DFT results

zinc blende gallium arsenide (F-43m, No. 216), (Te_{As} + Si_{As}) complex, net charge 0 e by r2SCAN => As Bader charge (mean of 4 atoms, 5.3 Å from defect centre) -0.67 e, Q_As (Bader, single atom at r = 6.0 Å from the defect centre) -0.67 e